Calculated properties

CsPO2S in P-1 by r2SCAN+rVV10 -> ρ 3.35 g/cm^3, E_hull (compound itself excluded from the hull) 15 meV per atom, cohesive energy 4.55 eV atom⁻¹
copper zinc arsenide (CuZnAs) in F-43m by r2SCAN+rVV10 -> ρ 6.89 g/cm^3, E_hull (compound itself excluded from the hull) 117 meV per atom, cohesive energy 2.99 eV atom⁻¹
lead titanium oxide (Pb3Ti2O7) in Imm2 by r2SCAN+rVV10 -> ρ 8.05 g/cm^3, E_hull (compound itself excluded from the hull) 26 meV per atom, cohesive energy 5.61 eV atom⁻¹
LiSc2Tc intermetallic in P4/mmm by PBEsol -> ρ 4.14 g/cm^3, total DOS at the Fermi energy 0.91 per eV per atom
Ga2GeO6Sr in C2/m by r2SCAN -> ρ 5.06 g/cm^3, E_hull (compound itself excluded from the hull) 47 meV per atom, cohesive energy 5.10 eV atom⁻¹
AuSb7Te in P3m1 by r2SCAN -> ρ 7.43 g/cm^3, cohesive energy 2.61 eV atom⁻¹, total DOS at the Fermi energy 0.398 per eV per atom
LuZrGe in P4/nmm by r2SCAN -> ρ 8.47 g/cm^3, E_hull (compound itself excluded from the hull) 20 meV per atom, cohesive energy 5.40 eV atom⁻¹, total DOS at the Fermi energy 0.51 per eV per atom
strontium iodide (SrI2) in Pnma by r2SCAN+rVV10 -> ρ 4.47 g/cm^3, E_hull (compound itself excluded from the hull) -695 meV per atom, cohesive energy 3.56 eV atom⁻¹ [experiment: SrI2 (Pbca): density = 4.55 g/cm³, cohesive energy = 224.2 kcal/mol]
pyrite-type PtSb2 by r2SCAN -> ρ 10.59 g/cm^3, E_hull (compound itself excluded from the hull) -183 meV per atom, cohesive energy 4.12 eV atom⁻¹, total DOS at the Fermi energy 0.05 per eV per atom [experiment: density = 10.91 g/cm³ (geversite, from X-ray cell)]
vacancy-ordered double perovskite Br6Cs2Te by r2SCAN+rVV10 -> ρ 4.52 g/cm^3, E_hull (compound itself excluded from the hull) -115 meV per atom, cohesive energy 2.69 eV atom⁻¹
BaTlSn4 in P6/mmm by r2SCAN -> ρ 7.29 g/cm^3, E_hull (compound itself excluded from the hull) 58 meV per atom, cohesive energy 3.15 eV atom⁻¹, total DOS at the Fermi energy 0.44 per eV per atom
Li5SbO5 in C2/m by r2SCAN+rVV10 -> ρ 3.73 g/cm^3, cohesive energy 4.36 eV atom⁻¹
Tl3SCl in C2/m by vdW-DF3-opt2 -> ρ 7.43 g/cm^3, E_hull (compound itself excluded from the hull) 53 meV per atom
Lu4O5S in P-3m1 by rev-vdW-DF2 -> ρ 9.59 g/cm^3, E_hull (compound itself excluded from the hull) 44 meV per atom
lanthanum copper aluminum silicide (LaCuAl4Si2) in P4/mmm by PBEsol -> ρ 4.30 g/cm^3, total DOS at the Fermi energy 0.41 per eV per atom
defect chalcopyrite Ga2HgS4 in I-4 by r2SCAN+rVV10 -> ρ 4.96 g/cm^3, E_hull (compound itself excluded from the hull) -26 meV per atom, cohesive energy 3.41 eV atom⁻¹ [experiment: density = 5 g/cm³ (defect chalcopyrite)]
Y2NiCoO6 in R-3 by r2SCAN+U -> ρ 6.13 g/cm^3, E_hull (compound itself excluded from the hull) 49 meV per atom
Nb3In intermetallic in Pm-3n by r2SCAN -> ρ 8.75 g/cm^3, cohesive energy 5.48 eV atom⁻¹, total DOS at the Fermi energy 1.616 per eV per atom
BC6N in P2221 by r2SCAN+D4 -> ρ 3.51 g/cm^3, E_hull (compound itself excluded from the hull) 321 meV per atom
calcium gold germanide (Ca2AuGe) in Amm2 by PBEsol -> ρ 6.06 g/cm^3, total DOS at the Fermi energy 0.51 per eV per atom
SrIr2Ge2 in I4/mmm by r2SCAN -> ρ 10.77 g/cm^3, E_hull (compound itself excluded from the hull) -108 meV per atom, cohesive energy 5.48 eV atom⁻¹, total DOS at the Fermi energy 0.23 per eV per atom
LuTh2Al6 intermetallic in P6/mmm by PBE -> ρ 6.52 g/cm^3, E_hull (compound itself excluded from the hull) 60 meV per atom, cohesive energy 4.55 eV atom⁻¹, total DOS at the Fermi energy 0.47 per eV per atom
zinc beryllium bromide (ZnBe2Br6) in Pmm2 by r2SCAN+rVV10 -> ρ 4.10 g/cm^3, E_hull (compound itself excluded from the hull) 19 meV per atom, cohesive energy 3.10 eV atom⁻¹
Nd14O39S12Ti15 in C2 by r2SCAN -> ρ 5.12 g/cm^3, E_hull (compound itself excluded from the hull) 25 meV per atom